MoTaN₂ (space group P3m1) by PBEsol → DOS within ~0.4 eV of EF 0.367 states/eV per atom
ordered Ta₁.₅Nb₁.₅VN₄ (space group P3m1) by PBEsol → DOS within ~0.4 eV of EF 0.135 states/eV per atom
Al₆Ag₃Co (space group P3m1) by optB88-vdW → DOS within ~0.4 eV of EF 0.238 states/eV per atom
Co₈NbTi₃ (space group P4̄m2), V(Ti)⁰ center (next to 12 Co and 4 Ti), periodic cell with 24 atoms by LDA → DOS within ~0.4 eV of EF 1.406 states/eV per atom
IrRu₃O₈ (space group P2/m) by PBEsol → DOS within ~0.4 eV of EF 0.581 states/eV per atom
MoTaS₂Se₂ (space group P3m1), Sc(Ta) center, 1/4 substitution by LDA → DOS within ~0.4 eV of EF 0.282 states/eV per atom
ReHfS₂Se₂ (space group P6̄m2), Br(Se) center, ε_biaxial = +2.4%, strain plane (0001) in the ordered-cell basis, doping level 1/8 by rev-vdW-DF2 → DOS within ~0.4 eV of EF 0.465 states/eV per atom
CSi₇ (space group P4̄m2) by PW91 → DOS within ~0.4 eV of EF 0.067 states/eV per atom
Zr2CN (space group R-3m), neutral N vacancy, 28-atom cell by PBEsol → DOS within ~0.4 eV of EF 0.238 states/eV per atom
SiC (space group Pm), B(C) center (site 2 of 6), 1/12 substitution by GFN1-xTB (tight binding) → DOS within ~0.4 eV of EF 0.046 states/eV per atom
LaFe4Sb12 (space group Im-3), Si substituting for Sb, 8.33% Si by r²SCAN (remark: doubtful) → DOS within ~0.4 eV of EF 0.366 states/eV per atom, spin polarisation near the Fermi level -70.10 %
PbTaS₂ (space group P6₃/mmc) by PBE (remark: doubtful) → DOS within ~0.4 eV of EF 0.307 states/eV per atom
MoTi₂HfN₄ (space group P3m1), vanadium at the hafnium position, 1/4 substitution by PBE → DOS within ~0.4 eV of EF 0.514 states/eV per atom
BaGa2Au3 (space group P-3m1) by PBE → DOS within ~0.4 eV of EF 0.415 states/eV per atom
SnTa₃S₆ (space group P6₃/mcm) by LDA → DOS within ~0.4 eV of EF 0.259 states/eV per atom
NiPt₂CoSi₄ (space group Pm), Cu(Ni) center, 1/4 substitution by LDA → DOS within ~0.4 eV of EF 0.271 states/eV per atom